First-principles data

crystal, system, theory, avg. d(Ta–NH3) [Å], mean Ta=O distance [Å], average Ta–OH bond length [Å], mean tantalum–oxygen distance for inner-sphere water ligands [Å], no. of H-bonds donated to outer H₂O, number of H-bonds accepted from outer-shell waters
uncharged aqueous species [TaO(NH3)(OH)3(H2O)], "octahedrally coordinated, singlet spin state", B3LYP-D4/C-PCM with 12 explicit outer waters, 2.326, 1.802, 1.976, 2.307, 5, 5